Simulation summary

- 1T-palladium diselenide (P3̄m1), +2% uniaxial strain parallel to [11̄00]: PET-OMat-S (machine-learned potential) energy relative to the unstrained structure 2.170 meV/atom, axial stress under uniaxial loading (tensile positive) 1.818 GPa
- Pd₈Sn₃ (C2/m), +4.5% [100] uniaxial strain, lateral dimensions fixed: PBEsol energy relative to the unstrained structure 20.77 meV/atom, axial stress under uniaxial loading (tensile positive) 8.562 GPa